DFT results

Compound	Space group	Case	Theory	Calculated E<sub>gap</sub> [eV]	observed
LuRh<sub>3</sub>B<sub>2</sub>	P6/mmm, hexagonal	-	DFT-r2SCAN	0.0	-
Ag<sub>2</sub>ZnGeSeTe<sub>3</sub>	Cm, monoclinic	constrained to the Ag<sub>2</sub>CdGeSeTe<sub>3</sub> lattice	optB88-vdW	0.0	-
CsAuS	Cmcm, orthorhombic	-	DFT-HSE06	2.7	-
Sr<sub>3</sub>Ag<sub>2</sub>Cd<sub>2</sub>P<sub>4</sub>	P-3m1, trigonal	-	DFT-r2SCAN	0.3	-
BiSbTe<sub>3</sub>	P2/m, monoclinic	under 1 GPa	optB88-vdW	0.0	-
Li<sub>2</sub>CdI<sub>4</sub>	P-42m, tetragonal	(001) plane strained biaxially by +2.4%	B1WC	3.6	-
Ga<sub>2</sub>Al<sub>2</sub>P<sub>3</sub>Sb	C2, monoclinic	constrained to the Ga<sub>2</sub>Al<sub>2</sub>As<sub>3</sub>Sb lattice	DFT-PBEsol	0.9	-
BeS	P4<sub>2</sub>/mnm, tetragonal	(001) plane strained biaxially by +1.5%	DFT-PBEsol	3.2	unstrained BeS (F-43m): band gap = 5.5 eV
GeH	R-3m, rhombohedral	constrained to the SiH lattice	HSE06+D3	2.4	-
BeCdSe2	P-4m2	-	TASK	3.0	-
NaLiHfF<sub>6</sub>	P312, trigonal	-	DFT-HSE06	10.1	-
Rb<sub>2</sub>CdCl<sub>2</sub>Br<sub>2</sub>	I4/mmm, tetragonal	-	PBE0	4.8	-
CaCdF<sub>4</sub>	I4<sub>1</sub>/amd, tetragonal	-	DSH	9.9	-
SrNb<sub>2</sub>Cu<sub>2</sub>	I4/mmm, tetragonal	-	DFT-PBEsol	0.0	-
Ga5AlN6	P31m	-	DFT-PBEsol	2.2	-
CaCdGa3	F222	-	DFT-PBEsol	0.0	-